Formula  Space group  System  Functional  Remark  Result
B2 AlY  -  (110) surface plane, 12.6 Å slab  DFT-r2SCAN  -  average nearest-neighbor distance ⟨d_NN⟩ 3.107 angstrom; vertical distance between the film's topmost and bottommost nuclei 10.43 angstrom; separation of the closest pair of atoms 3.068 angstrom
Sn3Cu2  R-3c  (0001) surface plane, 5.2 Å slab  DFT-r2SCAN  -  average nearest-neighbor distance ⟨d_NN⟩ 2.511 angstrom; vertical distance between the film's topmost and bottommost nuclei 3.906 angstrom; separation of the closest pair of atoms 2.410 angstrom
CuRu6Ta5  Immm  (001) surface plane, 6.6 Å slab  DFT-r2SCAN  -  average nearest-neighbor distance ⟨d_NN⟩ 2.614 angstrom; vertical distance between the film's topmost and bottommost nuclei 4.587 angstrom; separation of the closest pair of atoms 2.589 angstrom
Sc2Cu2Sn  P4/mbm  (101) surface, 6.2 Å film  DFT-r2SCAN  -  average nearest-neighbor distance ⟨d_NN⟩ 2.544 angstrom; vertical distance between the film's topmost and bottommost nuclei 5.409 angstrom; separation of the closest pair of atoms 2.381 angstrom
CuAuZr  P-6m2  (11-20) surface plane, 11.2 Å slab  DFT-r2SCAN  -  average nearest-neighbor distance ⟨d_NN⟩ 2.691 angstrom; vertical distance between the film's topmost and bottommost nuclei 9.014 angstrom; separation of the closest pair of atoms 2.563 angstrom
CoRu7  P-6m2  (11-20) surface plane, 6.7 Å slab  DFT-PBEsol  -  average nearest-neighbor distance ⟨d_NN⟩ 2.523 angstrom; vertical distance between the film's topmost and bottommost nuclei 5.178 angstrom; separation of the closest pair of atoms 2.381 angstrom
Rh4VMg3  P4/mmm  (110) surface plane, 8.6 Å slab  DFT-r2SCAN  -  average nearest-neighbor distance ⟨d_NN⟩ 2.573 angstrom; vertical distance between the film's topmost and bottommost nuclei 6.799 angstrom; separation of the closest pair of atoms 2.395 angstrom
Al2La2Se  R-3m  (11-20) surface plane, 8.7 Å slab  DFT-r2SCAN  -  average nearest-neighbor distance ⟨d_NN⟩ 2.848 angstrom; vertical distance between the film's topmost and bottommost nuclei 6.732 angstrom; separation of the closest pair of atoms 2.569 angstrom
InIrY2  P4/mmm  (110) surface plane, 9.7 Å slab  DFT-r2SCAN  -  average nearest-neighbor distance ⟨d_NN⟩ 2.950 angstrom; vertical distance between the film's topmost and bottommost nuclei 7.542 angstrom; separation of the closest pair of atoms 2.753 angstrom
Ag4La5  C2/m  (010) surface plane, 8.0 Å slab  DFT-r2SCAN  -  average nearest-neighbor distance ⟨d_NN⟩ 2.995 angstrom; vertical distance between the film's topmost and bottommost nuclei 6.492 angstrom; separation of the closest pair of atoms 2.879 angstrom
CrMgO3  R-3  (10-11) surface plane, 8.2 Å slab  DFT-r2SCAN  -  average nearest-neighbor distance ⟨d_NN⟩ 1.830 angstrom; vertical distance between the film's topmost and bottommost nuclei 7.703 angstrom; separation of the closest pair of atoms 1.659 angstrom
NbFr2Br6  Fm-3m  (111) surface plane, 12.4 Å slab  DFT-r2SCAN  -  average nearest-neighbor distance ⟨d_NN⟩ 2.864 angstrom; vertical distance between the film's topmost and bottommost nuclei 9.348 angstrom; separation of the closest pair of atoms 2.577 angstrom
La2PtSn2  C2/m  (010) surface, 9.3 Å film  DFT-r2SCAN  -  average nearest-neighbor distance ⟨d_NN⟩ 2.860 angstrom; vertical distance between the film's topmost and bottommost nuclei 7.529 angstrom; separation of the closest pair of atoms 2.623 angstrom
tungstenite (WS2)  P63/mmc  freestanding sheet, 2 monolayers  r2SCAN+D3(BJ)  -  average nearest-neighbor distance ⟨d_NN⟩ 2.406 angstrom; distance between the outermost atomic planes 9.349 angstrom; mean layer spacing 6.225 angstrom
BiCd2Ag3O6  C2/m  (010) surface plane, 10.1 Å slab  DFT-r2SCAN  -  average nearest-neighbor distance ⟨d_NN⟩ 2.104 angstrom; vertical distance between the film's topmost and bottommost nuclei 8.168 angstrom; separation of the closest pair of atoms 2.045 angstrom
GaMg2  P63/mmc  (0001) surface plane, 7.2 Å slab  DFT-r2SCAN  -  average nearest-neighbor distance ⟨d_NN⟩ 2.939 angstrom; vertical distance between the film's topmost and bottommost nuclei 4.632 angstrom; separation of the closest pair of atoms 2.939 angstrom
Zr2SbP  P63/mmc  (11-20) surface, 7.6 Å film  DFT-r2SCAN  -  average nearest-neighbor distance ⟨d_NN⟩ 2.621 angstrom; vertical distance between the film's topmost and bottommost nuclei 6.224 angstrom; separation of the closest pair of atoms 2.505 angstrom
Ag2GeS3  Imm2  (100) surface plane, 3.8 Å slab  DFT-HSE06  -  average nearest-neighbor distance ⟨d_NN⟩ 2.246 angstrom; vertical distance between the film's topmost and bottommost nuclei 2.424 angstrom; separation of the closest pair of atoms 2.120 angstrom
Mo8W3Nb  Cmmm  (010) surface plane, 4.7 Å slab  DFT-r2SCAN  -  average nearest-neighbor distance ⟨d_NN⟩ 2.579 angstrom; vertical distance between the film's topmost and bottommost nuclei 3.026 angstrom; separation of the closest pair of atoms 2.482 angstrom
YTi2S4I  P4/mmm  (101) surface, 8.3 Å film  DFT-r2SCAN  doubtful: the cells may differ in a second way, such as a distortion that only some of them made, so their differences needn't come from the stated change  average nearest-neighbor distance ⟨d_NN⟩ 2.424 angstrom; vertical distance between the film's topmost and bottommost nuclei 6.548 angstrom; separation of the closest pair of atoms 2.302 angstrom
PtCuSb  F-43m  (110) surface plane, 12.9 Å slab  DFT-r2SCAN  -  average nearest-neighbor distance ⟨d_NN⟩ 2.591 angstrom; vertical distance between the film's topmost and bottommost nuclei 11.17 angstrom; separation of the closest pair of atoms 2.552 angstrom
CoCr5  Cmmm  (100) surface plane, 4.0 Å slab  DFT-PBEsol  doubtful  average nearest-neighbor distance ⟨d_NN⟩ 2.306 angstrom; vertical distance between the film's topmost and bottommost nuclei 1.999 angstrom; separation of the closest pair of atoms 2.271 angstrom
chalcopyrite SnMgSb2  -  (110) surface plane, 9.2 Å slab  DFT-HSE06  -  average nearest-neighbor distance ⟨d_NN⟩ 2.784 angstrom; vertical distance between the film's topmost and bottommost nuclei 7.818 angstrom; separation of the closest pair of atoms 2.708 angstrom
Ni4CoFe5  -  film with its surfaces parallel to the (110) planes, film thickness ca. 8 Å, Miller indices {310} in the underlying tetragonal lattice, Pd substitution at the outermost Fe positions  DFT-PBEsol  -  average nearest-neighbor distance ⟨d_NN⟩ 2.428 angstrom; distance between the outermost atomic planes 7.379 angstrom; nearest-neighbour distance from a substitution site to the rest of the slab 2.540 angstrom